Compound, System, Method, Remark, Result
bare rutile TiO2(110), "ordered monolayer of the phosphonic acid C2H7O3P (R-PO(OH)2 → RPO3H* + H*, R = ethyl, H* on a surface anion)", r2SCAN+rVV10 on rev-vdW-DF2 geometries, "this kind of calculation missed its lab check; sensitive to the slab's thickness; at one density or more, not every molecule is bonded to the surface; at one density or more, a proton has passed between the heads, so the equation gives their average form; at one density or more, protons moved, so the layer isn't quite the equation's product", "most favourable monolayer density in terms of energy per molecule (of 2.61, 3.49 and 5.23) 2.61 molecules/nm²"
unpassivated (110) face of rutile-structured SnO2, "ordered monolayer of the alcohol C8H18O (R-OH → RO* + H*, R = octyl, H* on a surface anion)", rev-vdW-DF2, "this kind of calculation missed its lab check; sensitive to the slab's thickness; at one density or more, protons moved, so the layer isn't quite the equation's product", "most favourable monolayer density in terms of energy per molecule (of 2.33, 3.11 and 4.66) 2.33 molecules/nm²"
bare MgO(100), "ordered monolayer of the sulfonic acid C18H38O3S (R-SO3H → RSO3* + H*, R = octadecyl, H* on a surface anion)", rev-vdW-DF2, this kind of calculation missed its lab check, "most favourable monolayer density in terms of energy per molecule (of 3.25, 3.79 and 4.55) 4.55 molecules/nm²"
bare Mo(110) surface, "ordered monolayer of the phosphonic acid C6H2F5O3P (R-PO(OH)2 → RPO3H* + ½ H2, R = pentafluorophenyl)", rev-vdW-DF2, this kind of calculation missed its lab check, "most favourable monolayer density in terms of energy per molecule (of 2.86, 3.58 and 4.09) 4.09 molecules/nm²"
bare Cu(100) surface, "ordered monolayer of the thiol C11H22S (R-SH → RS* + ½ H2, R = undec-10-enyl)", rev-vdW-DF2, this kind of calculation missed its lab check; without the metal adatoms that real thiolates bind, "most favourable monolayer density in terms of energy per molecule (of 3.94, 4.51 and 5.26) 3.94 molecules/nm²"
bare Al(111) surface, "ordered monolayer of the carboxylic acid C7HF5O2 (R-COOH → RCOO* + ½ H2, R = pentafluorophenyl)", optB88-vdW on rev-vdW-DF2 geometries, this kind of calculation missed its lab check, "most favourable monolayer density in terms of energy per molecule (of 2.9, 3.63 and 4.15) 4.15 molecules/nm²"
"OH-saturated 4H-SiC(0001), each outermost Si carrying one OH", "ordered monolayer of the silanetriol C4H12O3Si (O-H* + R-Si(OH)3 → O-Si(OH)2R* + H2O, R = butyl)", optB88-vdW on rev-vdW-DF2 geometries, this kind of calculation missed its lab check; on the hexagonally stacked one of this polytype's two terraces; the silanes aren't cross-linked, "most favourable monolayer density in terms of energy per molecule (of 3.49, 4.07 and 4.88) 3.49 molecules/nm²"
"bare tetragonal SrTiO3(001), TiO2-ended", "ordered monolayer of the sulfonic acid C18H38O3S (R-SO3H → RSO3* + H*, R = octadecyl, H* on a surface anion)", r2SCAN+rVV10 on rev-vdW-DF2 geometries, this kind of calculation missed its lab check, "most favourable monolayer density in terms of energy per molecule (of 2.2, 3.3 and 4.95) 3.30 molecules/nm²"
bare Ta(110) surface, "ordered monolayer of the phosphonic acid C11H26NO3P (R-PO(OH)2 → RPO3H* + ½ H2, R = 11-aminoundecyl)", BEEF-vdW on rev-vdW-DF2 geometries, this kind of calculation missed its lab check, "most favourable monolayer density in terms of energy per molecule (of 3.72, 4.35 and 5.21) 4.35 molecules/nm²"
bare Ru(0001) surface, "ordered monolayer of the phosphonic acid C10H6F17O3P (R-PO(OH)2 → RPO3H* + ½ H2, R = 1H,1H,2H,2H-perfluorodecyl)", r2SCAN+rVV10 on rev-vdW-DF2 geometries, this kind of calculation missed its lab check, "most favourable monolayer density in terms of energy per molecule (of 2.27, 2.65 and 3.17) 3.17 molecules/nm²"
adsorbate-free β-phase Ga2O3(010), "ordered monolayer of the sulfonic acid C6H6O3S (R-SO3H → RSO3* + H*, R = phenyl, H* on a surface anion)", r2SCAN+rVV10 on rev-vdW-DF2 geometries, this kind of calculation missed its lab check, "most favourable monolayer density in terms of energy per molecule (of 1.46, 2.91 and 4.37) 1.46 molecules/nm²"
bare Ag(111), "ordered monolayer of the phosphonic acid C11H26NO3P (R-PO(OH)2 → RPO3H* + ½ H2, R = 11-aminoundecyl)", r2SCAN+rVV10 on rev-vdW-DF2 geometries, this kind of calculation missed its lab check, "most favourable monolayer density in terms of energy per molecule (of 3.47, 3.97 and 4.63) 3.97 molecules/nm²"